| Crystal | Space group | Case | Method | Remark | Result |
|---|---|---|---|---|---|
| GdAuZn2 intermetallic | Fm-3m, No. 225 | - | r2SCAN | - | ΔEf -0.45 eV atom⁻¹ |
| NiIr3 intermetallic | I4/mmm, No. 139 | Mn at infinite dilution | r2SCAN | - | solution energy of Mn -0.99 eV; solution energy of Mn at the solubility limit 0.16 eV; misfit volume of Mn 1.8 Å3 |
| Cu2ZnSiSe3S | Cm, No. 8 | - | HSE06 | - | atomic volume 20.6 Å³ per atom |
| Ag2In2Se3S | C2, No. 5 | - | r2SCAN+rVV10 | - | bulk modulus K 36 GPa |
| zirconium aluminum nitride (Zr3Al2N) | P4132, No. 213 | (100) surface plane | r2SCAN | - | surface energy σ 1.99 J/m^2 |
| V5Mn4Os intermetallic | P4/mmm, No. 123 | - | r2SCAN | - | net magnetization 0.06 μB/atom |
| NaLa(SO4)2 | P-1 | P on S's site | r2SCAN, against HSE06's band edges | - | distance of the deepest charge transition level from the closer band edge 2.10 eV; energy of the defect's acceptor level (E_VBM = 0) 2.10 eV; classical energy barrier to non-radiative capture at the defect 2.33 eV; acceptor-related photoluminescence band maximum ħω_max 3.83 eV |
| Cd5Te4S | P3m1, No. 156 | - | G0W0@r2SCAN (with r2SCAN's spin-orbit coupling added) | - | calculated lowest direct energy gap at the G0W0 level including spin–orbit interaction 0.98 eV; calculated ΔEg (direct minus fundamental, SOC-corrected G0W0) 0.00 eV |
| niobium aluminum carbide (Nb5AlC2) | Immm, No. 71 | (011) surface plane | r2SCAN | - | surface energy σ 2.30 J/m^2 |
| BaSiO3 | C2/c, No. 15 | - | r2SCAN | - | bulk modulus K 69 GPa |
| bismuth magnesium oxide (BiMg2O4) | Fd-3m, No. 227 | neutral V_{Mg}, Mg-rich | r2SCAN | - | ΔEf 7.20 eV |
| Bi6O8S | R-3, No. 148 | - | r2SCAN | no self-trapped carrier was found | energy gain on self-trapping of an excess electron 0.00 eV; energy gain from electron self-localization on a metal or metalloid atom 0.00 eV |
| barium tantalum oxide (BaTa6O16) | Amm2, No. 38 | - | r2SCAN | - | calculated density 8.14 g/cm^3; energy above the lowest-energy combination of other phases 7 meV atom⁻¹; atomisation energy per atom 7.30 eV atom⁻¹ |
| orthorhombic SiAs2 | Pbam | - | G0W0 with the Wannier-Mott model (from r2SCAN) | with the binding by the Wannier-Mott model | lowest direct exciton energy (G0W0+BSE) 1.79 eV |
| copper magnesium oxide (CuMg5O6) | C2/m, No. 12 | - | r2SCAN+U+rVV10 | - | net magnetization 0.00 μB/atom |
| hafnium germanide (Hf3Ge) | P42/n, No. 86 | He_{i} | r2SCAN | - | single-atom helium binding energy in the host -2.18 eV; volume change on inserting one He atom 5.7 Å3; M_tot(host cell + one He atom) − M_tot(host cell) 0.00 μB |